Computed values

Compound & System & Functional & Remark & ¹⁷O C_Q [MHz] & Quadrupolar asymmetry parameter η_Q \\
\hline
reduced-density amorphous InGaZnO4 (ρ = 5.24 g cm⁻³) & O atom (bonded to 3 In; to 3 In and 1 Zn without the defect; 3.14 Å from the defect) at an O vacancy holding two H (charge +2; as one H on metal and a hydroxyl; the missing O was bonded to 2 Ga and 1 Zn; nearest metals Ga at 1.9 Å, Ga at 1.9 Å, Zn at 2.6 Å, In at 3.6 Å and Ga at 3.8 Å) & r2SCAN meta-GGA & such values missed their lab check; a learned potential made the glass & 3.96 & 0.84 \\